Y₁₁FeAl₂₀O₄₈ [F222] / r²SCAN / formation energy from the elements: -3.49 eV atom⁻¹
C15 HfFe₂ [Fd3̄m] / r²SCAN / computed electronic band gap: 0.00 eV